First-principles data

amorphous InGaZnO4 of low density (4.75 g/cm³), Ga atom (bonded to 4 O; 3.38 Å from the defect) at interstitial H (charge +1; as a hydroxyl; nearest metals Ga at 2.4 Å, Zn at 2.6 Å, Ga at 3.2 Å, In at 3.2 Å and Ga at 3.4 Å) by r2SCAN (remark: such values missed their lab check; a learned potential made the glass; includes a lasting rearrangement of the glass) → ⁷¹Ga QCC (C_Q) -17.3 MHz, η_Q 0.83